Computed values

the Sr$_2$P (11$\bar{2}$0) surface (space group R$\bar{3}$m) (8.9-Å-thick slab) was studied in r²SCAN, where its ionization potential equals 2.45 eV.
Within r²SCAN, Cd$_2$HgS$_2$Te (space group Imm2) is found to have a formation energy of -0.55 eV per atom.
CrIr (space group P4/mmm) was studied in PBEsol+DMFT, where its maximum PM-phase persistent d-shell moment equals 0.531 μB, its maximum instantaneous local moment of a d shell equals 2.103 μB and its effective mass enhancement equals 1.450.
the KLiCrO$_4$ (100) surface (space group I$\bar{4}$) (8.3-Å-thick slab) was studied in HSE06, where its conduction band minimum below the vacuum level equals 3.37 eV.
Within r²SCAN, Ni on the Ru site (next to 3 Ir and 9 Ru) in Ru$_3$Ir (space group P$\bar{6}$m2) (substitution level 1/27) is found to have a DOS within ~0.4 eV of E$_F$ of 0.835 states/eV per atom.
Within SCAN+rVV10, a neutral missing B atom in Mg$_2$Pt$_6$B (space group Fm$\bar{3}$m) (simulation box of 36 atoms) is found to have a DOS within ~0.4 eV of E$_F$ of 0.580 states/eV per atom.
Cu on the Co site in Ta$_4$RhCo (space group P4/mcc) (substitution level 1/4) was studied in r²SCAN, where its a equals 6.211 angstrom, its lattice parameter c equals 5.043 angstrom, its average nearest-neighbor distance at the 10-coordinate dopant site equals 2.606 angstrom and its ΔV$_{atom}$/V$_{atom}$ equals 0.487 %.
Pd6Ge2As (space group P-62m) was studied in rev-vdW-DF2, where its DOS within ~0.2 eV of E$_F$ equals 0.203 states/eV per atom.
Within HSE12, the Mg$_2$Ga (10$\bar{1}$0) surface (space group R32) (4.6-Å-thick slab) (remark: doubtful: it includes the strain energy of another functional's geometry) is found to have a surface energy γ of 0.75 J/m^2.
Within HSE06, Mn on the Nb site in rock-salt NbC (substitution level 1/16) (remark: doubtful) is found to have an energy of substitution of 2.99 eV.
Within r²SCAN, a (11-20) film of TaMo2C (about 8 Å thick (on the ordered crystal's own axes), with V for the outermost Mo) (remark: doubtful) is found to have a workfunction of 3.70 eV.
the GdPtP (11$\bar{2}$0) surface (space group P$\bar{6}$m2) (8.2-Å-thick slab) was studied in GGA-PBEsol, where its DOS within ~0.2 eV of E$_F$ equals 0.396 states/eV per atom, its spin polarisation of the electronic states near the Fermi level equals 4.34 % and its maximum spin magnetic moment on a single atom equals 6.952 μB.